Relaxed structures from a DFT study of an ordered monolayer of the alcohol C18H38O (R-OH → RO* + ½ H2, R = octadecyl) on bare Au(111)

They can include metastable forms, forms that only their symmetry keeps from distorting, and reference structures, such as a clean host or a free molecule. Many lattices were held, and may come from another functional. Learned potentials proposed many of the starting structures, and made any amorphous part.

A slab (20 Au, 36 C, 74 H and 2 O atoms), relaxed in rev-vdW-DF2 with the first 10 atoms held:
132
Lattice="-1.4497 7.5328 0 -4.3491 -2.5109 0 0 0 48" pbc="T T F"
Au -4.349 -0.837 1
Au -1.45 -0.837 1
Au -2.899 1.674 1
Au -4.349 4.185 1
Au -1.45 4.185 1
Au -2.899 -1.674 3.367
Au -4.349 0.837 3.367
Au -1.45 0.837 3.367
Au -2.899 3.348 3.367
Au -1.45 5.859 3.367
Au -2.865 -0.001 5.744
Au -1.443 2.501 5.745
Au -5.762 4.984 5.708
Au -4.316 2.486 5.78
Au -2.868 5.012 5.763
Au -4.341 -0.914 8.065
Au -1.509 -0.771 8.115
Au -1.404 4.019 8.142
Au -4.221 4.26 8.105
Au -2.927 1.659 8.178
O -1.394 5.875 9.579
O -2.719 1.51 10.274
H -3.483 -0.439 10.498
H -4.673 0.865 10.702
C -3.608 0.604 10.894
C -1.287 6 11.007
H -4.627 3.135 11.298
H -5.707 4.567 11.26
H -2.335 4.157 11.422
H -3.36 5.611 11.46
C -2.365 5.217 11.746
C -3.351 0.606 12.394
H -2.318 0.265 12.591
H -3.407 1.652 12.75
H -4.27 -1.307 12.836
H -1.036 2.569 12.881
C -4.359 -0.25 13.155
C -2.17 5.318 13.266
H -1.154 4.964 13.525
H -2.2 6.384 13.567
H -3.157 3.469 13.81
H -4.215 4.884 13.845
C -3.194 4.539 14.095
C -4.174 -0.146 14.665
H -3.157 -0.485 14.939
H -4.222 0.921 14.96
H -0.806 0.509 15.192
H -1.873 1.917 15.198
C -0.854 1.58 15.47
C -2.964 4.667 15.605
H -1.94 4.326 15.849
H -2.996 5.739 15.886
H -3.931 2.82 16.193
H -4.999 4.227 16.208
C -3.973 3.895 16.459
C -0.649 1.728 16.974
H -3.973 -1.106 17.239
H -0.701 2.803 17.243
H -1.601 -0.123 17.556
H -2.683 1.273 17.56
C -1.655 0.952 17.817
C -3.741 4.051 17.964
H -2.712 3.729 18.212
H -3.791 5.126 18.231
H -4.686 2.199 18.571
H -1.419 6.106 18.581
C -4.738 3.275 18.83
C -1.42 1.125 19.314
H -0.386 0.816 19.56
H -1.478 2.202 19.569
H -2.343 -0.729 19.934
H -3.436 0.659 19.951
C -2.4 0.349 20.186
C -4.5 3.444 20.332
H -3.467 3.131 20.577
H -4.555 4.52 20.592
H -1.08 4.1 20.955
H -2.169 5.492 20.971
C -1.135 5.178 21.209
C -2.134 0.535 21.678
H -1.093 0.232 21.904
H -2.193 1.613 21.927
H -3.034 -1.321 22.324
H -4.134 0.061 22.357
C -3.092 -0.243 22.574
C -5.228 2.843 22.708
H -4.19 2.539 22.94
H -5.29 3.919 22.965
H -1.782 3.493 23.35
H -2.885 4.873 23.379
C -1.844 4.57 23.602
C -2.802 -0.052 24.061
H -1.757 -0.347 24.271
H -2.866 1.026 24.31
H -3.679 -1.915 24.72
H -0.441 1.97 24.763
C -3.744 -0.837 24.97
C -1.565 4.756 25.095
H -4.868 1.954 25.31
H -1.635 5.833 25.347
H -2.436 2.888 25.761
H -3.553 4.258 25.799
C -2.506 3.967 26.007
C -3.446 -0.644 26.456
H -2.396 -0.93 26.661
H -3.52 0.433 26.706
H -5.745 5.015 27.12
H -1.077 1.349 27.153
C -4.377 -1.44 27.367
C -2.206 4.165 27.494
H -1.154 3.886 27.695
H -2.283 5.243 27.74
H -3.044 2.293 28.187
H -4.179 3.646 28.223
C -3.126 3.373 28.423
C -4.094 -1.24 28.855
H -3.042 -1.508 29.07
H -4.188 -0.164 29.103
H -1.721 0.71 29.52
H -2.006 6.918 29.522
C -0.672 0.46 29.76
C -2.817 3.588 29.907
H -1.755 3.346 30.093
H -2.926 4.663 30.148
H -3.569 1.681 30.654
H -4.77 2.992 30.678
C -3.704 2.761 30.836
C -0.415 0.688 31.249
H -3.726 -2.083 31.517
H -0.572 1.744 31.523
H -1.085 0.077 31.876
H -3.472 2.951 31.896

A slab (20 Au, 36 C, 74 H and 2 O atoms), relaxed in rev-vdW-DF2 with the first 10 atoms held:
132
Lattice="-1.4497 7.5328 0 -4.3491 -2.5109 0 0 0 48" pbc="T T F"
Au -4.349 -0.837 1
Au -1.45 -0.837 1
Au -2.899 1.674 1
Au -4.349 4.185 1
Au -1.45 4.185 1
Au -2.899 -1.674 3.367
Au -4.349 0.837 3.367
Au -1.45 0.837 3.367
Au -2.899 3.348 3.367
Au -1.45 5.859 3.367
Au -2.907 -0.021 5.693
Au -1.446 7.514 5.735
Au -4.374 2.508 5.781
Au -1.435 2.503 5.772
Au -2.885 4.961 5.771
Au -1.553 -0.869 8.036
Au -4.459 -0.826 8.116
Au -2.975 1.578 8.098
Au -4.422 4.034 8.171
Au -1.587 4.139 8.24
O -3.868 -2.179 9.779
O -1.403 3.974 10.328
H -2.002 1.979 10.631
H -3.299 3.192 10.81
C -2.215 3.016 10.991
C -3.365 -1.839 11.08
H -3.724 5.5 11.132
H -3.521 -0.754 11.252
H -5.443 3.796 11.863
H -0.861 0.057 11.971
C -5.581 4.867 12.106
C -1.924 3.103 12.487
H -0.859 2.865 12.662
H -2.069 4.154 12.8
H -2.671 1.135 13.026
H -3.88 2.421 13.12
C -2.818 2.191 13.328
C -5.185 5.142 13.559
H -4.118 4.899 13.715
H -3.839 -1.309 13.778
H -1.593 5.772 14.304
H -1.314 -0.441 14.358
C -1.698 6.85 14.535
C -2.542 2.344 14.824
H -1.487 2.08 15.033
H -2.645 3.412 15.102
H -3.355 0.437 15.456
H -4.514 1.772 15.507
C -3.459 1.509 15.716
C -1.372 7.076 16.011
H -4.664 4.303 16.204
H -4.368 -1.89 16.251
H -1.886 -1.001 16.735
H -2.187 5.19 16.684
C -2.28 6.266 16.936
C -3.173 1.702 17.205
H -2.12 1.432 17.415
H -3.264 2.777 17.457
H -4.004 -0.183 17.868
H -0.799 3.675 17.91
C -4.094 0.894 18.116
C -1.986 6.459 18.423
H -5.283 3.674 18.631
H -0.626 0.001 18.678
H -2.826 4.573 19.072
H -3.965 5.924 19.117
C -2.914 5.648 19.328
C -3.8 1.095 19.602
H -2.746 0.824 19.808
H -3.887 2.172 19.85
H -4.633 -0.785 20.271
H -1.424 3.075 20.316
C -4.72 0.292 20.519
C -2.629 5.836 20.817
H -1.579 5.557 21.029
H -1.263 -0.621 21.072
H -3.48 3.955 21.468
H -4.61 5.313 21.516
C -3.56 5.031 21.723
C -4.419 0.491 22.004
H -3.364 0.221 22.206
H -4.507 1.567 22.254
H -0.893 1.118 22.677
H -2.039 2.463 22.725
C -0.984 2.195 22.925
C -3.265 5.222 23.21
H -2.212 4.947 23.414
H -3.35 6.297 23.464
H -4.098 3.338 23.877
H -5.237 4.689 23.929
C -4.183 4.415 24.127
C -0.678 2.398 24.408
H -3.972 -0.382 24.606
H -0.765 3.476 24.655
H -1.503 0.518 25.09
H -2.644 1.866 25.143
C -1.588 1.595 25.336
C -3.874 4.616 25.61
H -2.817 4.349 25.804
H -3.961 5.692 25.858
H -4.688 2.733 26.303
H -1.486 6.587 26.357
C -4.777 3.811 26.545
C -1.27 1.801 26.817
H -4.561 -0.975 27.004
H -1.357 2.879 27.062
H -2.079 -0.081 27.511
H -3.226 1.262 27.569
C -2.168 0.997 27.755
C -4.449 4.027 28.021
H -3.388 3.768 28.201
H -4.539 5.105 28.26
H -5.237 2.145 28.743
H -2.046 5.99 28.8
C -5.332 3.225 28.976
C -1.842 1.208 29.233
H -0.782 0.95 29.417
H -1.936 2.285 29.476
H -2.618 -0.676 29.949
H -3.79 0.642 29.973
C -2.732 0.4 30.178
C -4.985 3.454 30.448
H -3.915 3.229 30.605
H -5.104 4.529 30.685
H -1.343 4.053 31.225
H -2.556 5.352 31.29
C -1.482 5.131 31.409
C -2.421 0.648 31.653
H -1.371 0.401 31.884
H -2.578 1.707 31.918
H -3.062 0.041 32.312
H -1.214 5.325 32.46

A slab (20 Au, 36 C, 74 H and 2 O atoms), relaxed in rev-vdW-DF2 with the first 10 atoms held:
132
Lattice="-1.4497 7.5328 0 -4.3491 -2.5109 0 0 0 48" pbc="T T F"
Au -4.349 -0.837 1
Au -1.45 -0.837 1
Au -2.899 1.674 1
Au -4.349 4.185 1
Au -1.45 4.185 1
Au -2.899 -1.674 3.367
Au -4.349 0.837 3.367
Au -1.45 0.837 3.367
Au -2.899 3.348 3.367
Au -1.45 5.859 3.367
Au -4.292 2.471 5.723
Au -2.834 4.997 5.716
Au -2.879 -0.031 5.763
Au -1.416 2.437 5.779
Au -5.733 5.004 5.772
Au -1.301 3.997 8.028
Au -4.111 4.159 8.072
Au -2.905 6.686 8.055
Au -2.766 1.642 8.213
Au -4.256 -1.044 8.261
O -1.299 5.707 9.512
O -3.718 0.487 9.929
C -1.189 5.495 10.914
H -2.232 3.614 10.991
H -2.138 -0.31 11.07
H -4.554 2.526 11.124
C -3.112 0.208 11.188
H -3.278 5.038 11.176
H -5.568 3.971 11.416
C -2.297 4.614 11.464
H -4.125 -1.639 11.64
H -2.897 1.176 11.69
H -0.735 2.326 11.907
C -4.075 -0.612 12.046
C -2.177 4.523 12.984
H -3.253 2.671 13.31
H -1.19 4.104 13.253
H -4.261 4.117 13.389
H -2.182 5.549 13.401
C -3.743 -0.638 13.542
H -2.745 -1.082 13.711
C -3.271 3.717 13.673
H -3.675 0.402 13.917
H -0.471 0.058 14.035
H -1.447 1.522 14.111
C -0.448 1.117 14.358
C -3.128 3.742 15.191
H -2.143 3.328 15.48
H -3.115 4.796 15.532
H -4.236 1.933 15.609
H -5.216 3.398 15.625
C -0.247 1.18 15.874
C -4.232 2.993 15.927
H -3.609 -1.752 16.141
H -4.563 -0.271 16.195
H -1.368 -0.611 16.349
H -2.33 0.865 16.362
C -1.346 0.453 16.654
C -4.092 3.073 17.443
H -3.11 2.662 17.747
H -4.075 4.138 17.751
H -0.866 3.795 17.895
H -1.834 5.268 17.889
C -1.194 0.539 18.175
C -5.202 2.35 18.196
H -0.212 0.128 18.474
H -1.175 1.603 18.481
H -2.323 -1.249 18.641
H -3.286 0.228 18.635
C -2.305 -0.182 18.94
C -5.06 2.448 19.712
H -4.078 2.039 20.019
H -5.042 3.516 20.008
H -1.835 3.174 20.178
H -2.802 4.648 20.166
C -2.166 -0.087 20.461
C -1.82 4.241 20.473
H -1.186 -0.497 20.769
H -2.148 0.979 20.761
H -3.299 -1.871 20.932
H -4.26 -0.393 20.918
C -3.28 -0.803 21.226
C -1.675 4.347 21.989
H -5.042 1.428 22.295
H -1.657 5.415 22.281
H -3.766 4.038 22.447
H -2.799 2.564 22.461
C -3.14 -0.702 22.747
C -2.784 3.632 22.754
H -3.124 0.366 23.042
H -2.159 -1.108 23.055
H -0.883 1.501 23.211
H -5.717 5.046 23.227
C -4.25 -1.417 23.517
C -2.636 3.74 24.269
H -1.652 3.337 24.575
H -2.622 4.809 24.56
H -3.751 1.953 24.747
H -4.725 3.422 24.73
C -4.103 -1.308 25.036
C -3.741 3.022 25.038
H -3.118 -1.709 25.34
H -4.089 -0.239 25.326
H -1.842 0.889 25.513
H -2.321 6.949 25.529
C -0.856 0.486 25.815
C -3.593 3.134 26.553
H -3.579 4.204 26.84
H -2.609 2.732 26.859
H -4.707 1.347 27.038
H -1.334 5.325 27.016
C -0.699 0.603 27.332
C -4.698 2.417 27.325
H -4.062 -2.308 27.63
H -0.682 1.673 27.615
H -2.784 0.29 27.823
H -3.263 6.352 27.847
C -1.796 -0.108 28.124
C -4.554 2.532 28.842
H -3.57 2.134 29.147
H -4.544 3.602 29.124
H -2.304 4.722 29.333
H -1.323 3.246 29.351
C -1.634 0.023 29.639
C -1.314 4.32 29.6
H -1.616 1.094 29.912
H -2.097 7.156 29.936
H -3.726 -0.28 30.171
H -4.2 5.77 30.211
C -2.734 -0.682 30.428
H -1.195 4.411 30.691
H -2.595 -0.563 31.514

A slab (12 Au, 18 C, 37 H and 1 O atoms), relaxed in rev-vdW-DF2 with the first 6 atoms held:
68
Lattice="0 5.0219 0 -4.3491 -2.5109 0 0 0 48" pbc="T T F"
Au -1.45 -0.837 1
Au -2.899 1.674 1
Au 0 1.674 1
Au -2.899 -1.674 3.367
Au -1.45 0.837 3.367
Au 0 3.348 3.367
Au -2.904 0.008 5.738
Au -4.322 -2.492 5.764
Au -1.457 2.481 5.763
Au -1.404 4.159 8.038
Au -4.277 -0.966 8.175
Au -2.736 1.682 8.218
O -3.813 0.511 9.85
H -2.214 -0.521 10.752
H -4.279 -1.886 10.968
C -3.182 -0.037 11.01
C -4.114 -1.044 11.672
H -2.96 0.799 11.705
H -0.749 1.953 11.819
H -2.617 2.937 12.847
C -3.589 -1.577 13.005
H -0.432 4.15 12.983
H -3.381 -0.733 13.691
C -0.215 -0.033 13.674
H -1.185 0.481 13.832
H -3.096 1.409 14.854
C -4.065 1.925 15.008
H -0.913 2.634 14.983
H -3.849 2.765 15.697
C -0.701 3.475 15.671
H -1.67 3.991 15.82
H -3.585 -0.095 16.862
H -1.394 1.116 16.971
C -0.209 2.925 17.01
C -1.191 1.955 17.664
H -0.005 3.766 17.701
H -2.164 2.463 17.812
H -4.077 -1.619 18.854
H -1.886 -0.409 18.966
C -0.7 1.402 19.002
C -1.684 0.433 19.657
H -0.495 2.24 19.695
H -2.658 0.942 19.8
H -0.224 4.397 20.856
C -1.197 -0.113 20.999
H -2.385 3.099 20.977
C -2.18 -1.077 21.661
H -0.992 0.731 21.685
H -3.153 -0.566 21.804
H -0.713 2.9 22.86
H -2.862 1.589 23.003
C -1.687 3.408 23.004
H -1.482 -0.765 23.686
C -2.663 2.445 23.677
H -3.64 -2.072 23.816
H -1.195 1.412 24.886
C -2.166 1.927 25.027
H -3.347 0.112 25.063
C -3.143 0.979 25.72
H -1.955 2.786 25.692
H -4.117 1.491 25.851
H -1.678 -0.033 26.944
C -2.647 0.483 27.079
H -3.85 -1.336 27.152
H -2.439 1.352 27.729
C -3.634 -0.452 27.775
H -0.244 2.568 27.966
H -3.244 -0.808 28.741

A slab (12 Au, 18 C, 37 H and 1 O atoms), relaxed in rev-vdW-DF2 with the first 6 atoms held:
68
Lattice="0 5.0219 0 -4.3491 -2.5109 0 0 0 48" pbc="T T F"
Au -1.45 -0.837 1
Au -2.899 1.674 1
Au 0 1.674 1
Au -2.899 -1.674 3.367
Au -1.45 0.837 3.367
Au 0 3.348 3.367
Au -2.902 0.021 5.749
Au -4.321 2.504 5.757
Au -1.464 2.509 5.757
Au -1.446 -0.818 8.107
Au -0.004 1.672 8.101
Au -2.895 1.715 8.211
H -4.053 -0.313 10.209
O -2.716 1.322 10.283
C -3.743 0.564 10.868
H -0.327 3.669 10.999
H -2.333 -0.584 12.005
H -0.187 0.742 12.114
C -3.268 -0.024 12.192
C -4.308 -0.95 12.822
H -3.017 0.806 12.879
H -0.91 2.108 12.967
H -2.876 2.961 14.002
H -0.704 4.213 14.103
C -3.836 -1.53 14.155
C -0.489 0.025 14.799
H -3.613 -0.705 14.859
H -1.455 0.549 14.947
H -3.39 1.454 15.988
H -1.209 2.684 16.098
C -0.009 4.485 16.136
H -4.144 -2.212 16.831
C -1.001 3.524 16.789
H -1.97 -0.981 16.933
H -3.897 -0.056 17.984
H -1.719 1.173 18.091
C -0.518 2.972 18.129
C -1.509 2.012 18.783
H -0.308 3.812 18.819
H -2.478 2.529 18.929
H -0.056 0.94 19.978
H -2.22 -0.347 20.086
C -1.026 1.457 20.122
C -2.017 0.496 20.775
H -0.817 2.296 20.814
H -2.989 1.01 20.914
H -0.565 4.457 21.979
C -1.537 -0.051 22.118
H -2.725 3.163 22.086
C -2.525 -1.014 22.773
H -1.333 0.792 22.807
H -3.499 -0.502 22.909
H -1.072 2.955 23.985
H -3.228 1.656 24.096
C -2.046 3.467 24.12
H -1.845 -0.707 24.804
C -3.037 2.509 24.776
H -4.012 -2.001 24.895
H -1.608 1.459 26.024
H -3.771 0.178 26.103
C -2.58 1.98 26.137
C -3.589 1.032 26.782
H -2.389 2.831 26.818
H -0.212 4.063 26.876
H -2.187 -0.019 28.084
C -3.148 0.519 28.151
H -3.889 -0.173 28.583
H -3.011 1.351 28.861

A slab (12 Au, 18 C, 37 H and 1 O atoms), relaxed in rev-vdW-DF2 with the first 6 atoms held:
68
Lattice="0 5.0219 0 -4.3491 -2.5109 0 0 0 48" pbc="T T F"
Au -1.45 -0.837 1
Au -2.899 1.674 1
Au 0 1.674 1
Au -2.899 -1.674 3.367
Au -1.45 0.837 3.367
Au 0 3.348 3.367
Au -1.444 2.516 5.74
Au -2.901 -0.031 5.764
Au -0.031 0.029 5.763
Au -2.962 1.649 8.03
Au -1.606 -0.829 8.177
Au -0.085 1.538 8.228
O -0.608 3.037 9.863
H -2.34 2.152 10.684
H -2.504 -0.406 10.943
C -1.446 2.744 10.986
C -1.875 -0.979 11.655
H -0.862 2.118 11.692
H -0.968 -0.371 11.835
H -3.555 -1.767 12.779
H -3.594 0.755 12.942
C -2.633 -1.183 12.967
C -2.992 0.141 13.639
H -2.024 3.227 13.661
H -2.064 0.719 13.819
H -0.325 1.91 14.784
H -0.346 4.432 14.919
C -3.746 -0.022 14.958
C -4.095 1.309 15.62
H -3.14 -0.633 15.656
H -3.164 1.885 15.795
H -1.433 3.093 16.764
H -1.451 0.592 16.891
C -0.503 3.669 16.939
C -0.851 -0.018 17.594
H -4.251 0.548 17.641
H -4.27 -1.952 17.769
H -2.538 -0.744 18.737
C -1.609 -0.167 18.913
H -2.562 1.776 18.866
C -1.961 1.167 19.569
H -1.009 4.246 19.616
H -1.033 1.745 19.746
H -3.647 0.433 20.71
H -3.68 -2.068 20.843
C -2.72 1.014 20.887
C -3.077 2.345 21.545
H -2.118 0.406 21.589
H -2.15 2.926 21.721
H -0.41 4.117 22.688
H -0.452 1.613 22.838
C -3.833 2.187 22.864
C -4.188 -1.506 23.529
H -3.227 1.578 23.562
H -3.261 -0.923 23.698
H -1.508 0.259 24.686
C -0.578 0.836 24.856
H -1.546 2.773 24.866
H -4.314 -2.293 25.539
C -0.92 2.157 25.541
H -4.34 0.228 25.699
H -2.567 1.402 26.718
H -2.604 -1.086 26.921
C -1.638 1.98 26.879
H -1.011 1.362 27.548
C -1.967 3.305 27.563
H -1.049 3.877 27.778
H -2.498 3.153 28.516

A slab (28 Au, 36 C, 74 H and 2 O atoms), relaxed in rev-vdW-DF2 with the first 14 atoms held:
140
Lattice="-2.8994 10.0437 0 -4.3491 -2.5109 0 0 0 48" pbc="T T F"
Au -4.349 -0.837 1
Au -1.45 -0.837 1
Au -2.899 1.674 1
Au -4.349 4.185 1
Au -1.45 4.185 1
Au -5.799 6.696 1
Au -2.899 6.696 1
Au -2.899 -1.674 3.367
Au -4.349 0.837 3.367
Au -1.45 0.837 3.367
Au -5.799 3.348 3.367
Au -2.899 3.348 3.367
Au -4.349 5.859 3.367
Au -2.899 8.37 3.367
Au -4.325 2.497 5.72
Au -2.87 5.064 5.743
Au -4.314 -2.488 5.765
Au -2.896 0.021 5.751
Au -1.449 2.497 5.791
Au -5.79 5.04 5.761
Au -4.351 7.508 5.773
Au -4.223 4.119 8.073
Au -1.369 4.205 8.111
Au -4.279 9.177 8.051
Au -4.261 -0.962 8.177
Au -2.74 1.711 8.218
Au -2.804 6.625 8.177
Au -5.627 6.679 8.253
O -3.775 0.51 9.851
O -6.553 5.439 9.958
H -4.791 4.384 10.45
H -2.12 -0.485 10.692
H -2.421 5.404 10.682
H -4.19 -1.903 10.802
C -5.741 4.756 10.911
C -3.109 -0.063 10.98
C -2.149 6.091 11.511
C -3.977 -1.153 11.592
H -2.921 0.749 11.714
H -5.445 5.479 11.699
H -0.601 1.796 11.883
H -3.103 6.463 11.933
H -4.776 2.419 12.124
H -2.418 3.445 12.327
H -5.255 7.755 12.458
H -3.035 8.891 12.526
C -5.714 2.806 12.569
C -3.326 -1.861 12.779
C -2.179 4.157 13.143
C -7.111 7.072 13.345
H -5.414 3.487 13.389
H -3.154 4.543 13.502
H -3.087 -1.132 13.578
H -0.816 -0.024 13.699
H -4.864 0.505 13.939
H -2.566 1.557 14.058
H -5.491 5.872 14.133
H -3.233 6.977 14.22
C -1.486 3.418 14.286
C -6.454 6.293 14.483
C -2.333 2.284 14.862
C -2.978 7.68 15.037
H -1.243 4.137 15.093
H -3.312 2.688 15.189
H -6.191 6.99 15.304
H -3.942 8.1 15.383
H -0.695 1.147 15.71
H -2.769 -0.296 15.783
H -5.697 3.988 15.837
H -3.424 5.069 15.911
C -1.674 1.553 16.031
C -2.319 6.909 16.18
C -2.531 0.421 16.594
C -3.184 5.776 16.729
H -1.447 2.278 16.837
H -3.508 0.828 16.924
H -6.421 5.1 17.001
H -4.155 6.186 17.066
H -3.8 9.306 17.421
H -1.552 4.609 17.543
H -5.881 7.875 17.5
H -3.624 3.17 17.622
C -1.874 -0.327 17.753
C -2.526 5.016 17.879
C -2.735 -1.457 18.313
C -3.386 3.884 18.435
H -1.635 0.389 18.564
H -3.707 -1.047 18.654
H -2.284 5.726 18.696
H -4.36 4.292 18.769
H -4.003 7.418 19.121
H -6.081 5.99 19.214
H -3.812 1.28 19.35
H -1.748 2.733 19.259
C -4.971 7.831 19.463
C -2.725 3.136 19.591
C -5.831 6.702 20.026
C -3.576 2 20.157
H -4.723 8.542 20.275
H -2.489 3.853 20.403
H -6.801 7.114 20.37
H -4.551 2.403 20.493
H -4.199 5.531 20.831
H -1.934 6.62 20.933
H -1.927 0.862 20.974
H -3.995 -0.591 21.103
C -5.166 5.946 21.175
C -2.901 1.265 21.314
C -6.027 4.821 21.744
C -3.741 0.132 21.902
H -4.915 6.659 21.983
H -2.657 1.991 22.115
H -2.645 7.748 22.091
H -4.707 0.537 22.259
H -4.396 3.645 22.545
H -2.078 -1.013 22.677
H -2.111 4.726 22.66
C -5.359 4.065 22.891
H -7.062 7.599 22.879
C -3.038 -0.601 23.045
C -1.876 5.456 23.462
C -3.866 -1.725 23.667
H -5.104 4.777 23.698
H -2.765 0.127 23.834
H -2.852 5.872 23.78
H -0.461 1.203 24.067
H -4.608 1.798 24.327
H -2.339 2.858 24.422
H -5.082 7.164 24.371
C -5.583 2.213 24.641
H -2.809 8.227 24.658
C -6.024 7.577 24.779
C -2.116 3.609 25.198
H -5.358 2.944 25.439
C -6.844 6.455 25.413
H -3.08 4.01 25.553
H -5.721 8.301 25.558
H -3.41 9.361 25.885
H -1.636 3.088 26.041
H -6.27 5.921 26.188

A slab (28 Au, 36 C, 74 H and 2 O atoms), relaxed in rev-vdW-DF2 with the first 14 atoms held:
140
Lattice="-2.8994 10.0437 0 -4.3491 -2.5109 0 0 0 48" pbc="T T F"
Au -4.349 -0.837 1
Au -1.45 -0.837 1
Au -2.899 1.674 1
Au -4.349 4.185 1
Au -1.45 4.185 1
Au -5.799 6.696 1
Au -2.899 6.696 1
Au -2.899 -1.674 3.367
Au -4.349 0.837 3.367
Au -1.45 0.837 3.367
Au -5.799 3.348 3.367
Au -2.899 3.348 3.367
Au -4.349 5.859 3.367
Au -2.899 8.37 3.367
Au -2.882 5.015 5.743
Au -7.227 7.515 5.74
Au -2.87 0.034 5.752
Au -4.365 2.499 5.786
Au -1.447 2.528 5.758
Au -5.796 5.053 5.758
Au -4.353 7.521 5.763
Au -4.27 -0.872 8.061
Au -4.321 4.19 8.096
Au -2.87 6.654 8.138
Au -2.833 1.583 8.159
Au -1.349 4.228 8.239
Au -5.782 6.661 8.22
Au -4.288 9.163 8.153
O -2.256 2.931 9.901
O -5.758 6.99 10.307
H -0.544 1.818 10.46
H -2.107 6.816 10.551
H -2.607 0.428 10.663
H -4.278 5.537 10.652
C -1.487 2.238 10.89
C -5.197 5.972 11.109
C -2.317 1.114 11.488
C -6.158 4.848 11.48
H -1.187 2.969 11.667
H -3.259 1.543 11.881
H -2.737 7.797 11.89
H -4.644 3.396 12.002
H -4.864 6.472 12.045
H -0.683 -0.134 12.146
H -2.476 4.683 12.194
H -2.818 -1.454 12.29
C -5.52 3.881 12.477
C -1.604 0.307 12.572
C -2.118 5.324 13.022
C -2.509 -0.795 13.124
H -5.117 4.463 13.329
H -1.282 0.974 13.393
H -3.02 5.815 13.436
H -3.442 -0.337 13.509
H -4.913 1.468 13.713
H -2.75 2.733 13.894
H -3.842 7.944 13.855
H -6.041 6.688 13.974
C -1.474 4.469 14.114
C -4.767 8.42 14.235
C -2.402 3.407 14.699
C -5.696 7.345 14.796
H -5.466 2.619 14.928
H -3.315 3.896 15.093
H -4.441 9.087 15.056
H -6.612 7.824 15.194
H -0.826 2.112 15.424
H -4.128 6.028 15.493
H -2.991 0.827 15.565
H -6.296 4.747 15.611
C -1.752 2.582 15.81
C -5.051 6.496 15.889
C -2.668 1.502 16.381
C -5.972 5.409 16.438
H -1.424 3.256 16.625
H -4.72 7.15 16.718
H -3.595 1.971 16.762
H -2.551 8.386 16.825
H -1.09 0.215 17.115
H -3.257 -1.076 17.226
H -4.405 4.1 17.152
H -2.228 5.332 17.283
C -2.022 0.678 17.494
C -5.328 4.571 17.54
C -2.938 -0.409 18.05
C -1.899 6.001 18.103
H -1.706 1.35 18.316
H -3.868 0.056 18.433
H -4.999 5.235 18.362
H -2.825 6.472 18.49
H -4.677 2.188 18.822
H -4.263 8.34 18.779
H -6.431 7.046 18.874
H -2.499 3.42 18.984
C -2.298 -1.243 19.159
C -5.599 2.664 19.211
C -6.116 7.708 19.703
C -2.165 4.1 19.793
H -1.986 -0.579 19.988
H -5.265 3.338 20.023
H -4.148 -1.872 20.083
H -3.088 4.574 20.182
H -4.548 6.405 20.43
H -4.932 0.302 20.513
H -2.368 7.626 20.541
H -2.749 1.529 20.7
C -5.479 6.871 20.81
C -1.504 3.287 20.904
C -6.402 5.787 21.363
C -2.408 2.212 21.502
H -5.16 7.537 21.636
H -1.167 3.971 21.707
H -2.983 8.767 21.737
H -3.328 2.684 21.9
H -4.846 4.476 22.099
H -0.811 0.936 22.206
H -2.673 5.722 22.276
H -2.982 -0.35 22.403
C -5.765 4.963 22.482
C -1.731 1.403 22.608
C -2.341 6.414 23.074
C -2.623 0.319 23.21
H -5.427 5.642 23.288
H -1.393 2.087 23.41
H -3.262 6.899 23.451
H -3.532 0.785 23.639
H -5.134 2.605 23.826
H -3.902 9.092 23.859
H -2.982 3.858 24.063
H -6.062 7.751 24.055
C -1.696 5.615 24.206
C -1.924 -0.512 24.285
C -2.63 4.576 24.822
C -5.704 8.422 24.853
H -5.7 3.804 24.99
H -1.59 0.155 25.101
H -3.522 5.056 25.258
H -3.695 -1.206 25.353
H -2.133 4.004 25.621
H -5.161 7.807 25.589
